{"compound": "TaWS3Se", "space_group": "#8", "method": "optB88-vdW", "remark": "doubtful: it includes the strain energy of another functional's geometry", "ΔEf [eV atom⁻¹]": -1.00}